Computed values

formula, space group, system, theory, remark, A_iso(⁸⁹Y) [MHz], axial component b of the ⁸⁹Y hyperfine tensor (where A∥ = a + 2b) [MHz]
cubic yttrium oxide, -, "N incorporated on the O sublattice, charge +3, spin 1, about C1 symmetry, nucleus: Y with 6 O at 2.13 to 2.63 Å, 3.39 Å from the atom with the most spin", DD-PBE0 on HSE06 geometries, this charge is never the stable one; the isotropic part lacks core polarization, -2.23, -0.53
c-silicon, -, "substitutional Y atom, charge 0, spin 1/2, about C1 symmetry, nucleus: Y with 6 Si at 2.70 to 3.31 Å, part of the defect, 2.8 Å from the atom with the most spin", PBEsol on HSE06 geometries, sensitive to the k-mesh; the isotropic part lacks core polarization, -5.38, -3.80
monoclinic hafnium oxide, "P21/c, No. 14", "Y incorporated on the Hf sublattice, charge 0, spin 1/2, about C1 symmetry, nucleus: Y with 7 O at 2.16 to 2.37 Å, part of the defect, 2.37 Å from the atom with the most spin", r²SCAN on HSE06 geometries, "a lower, rearranged state exists; the isotropic part lacks core polarization", 2.92, -0.07